Calculated properties

HfCoIn5 (P4/mmm) | PET-OMat-S (machine-learned potential) (remark: without LO-TO splitting) | highest Γ-point phonon frequency: 195 cm-1
InAl2 (P-3m1), (0001) biaxial strain, ε = -2% | PET-MAD-S 1.6 (machine-learned potential) (remark: without LO-TO splitting) | highest Γ-point phonon frequency: 286 cm-1
Pd4NiAuSn2 (Pmmm) | SevenNet-0 (machine-learned potential) (remark: without LO-TO splitting) | highest Γ-point phonon frequency: 163 cm-1
ordered Ta0.5Nb0.5Mo (Pmmm) | GGA-PBEsol (remark: without LO-TO splitting) | highest Γ-point phonon frequency: 258 cm-1